According to HISS, substitutional iron (Fe_In) near the interface in an amorphous HfO₂-on-In₂O₃ stack, both layers amorphous (3.0 Å from interface 1 on the amorphous In₂O₃ side) (remark: one site in one model; shallow levels aren't counted; includes a wider rearrangement of the stack) has a stable charge state at the VBM of amorphous In₂O₃ of 3 e and a q(E_F = E_CBM), a-In₂O₃ of 0.00 e.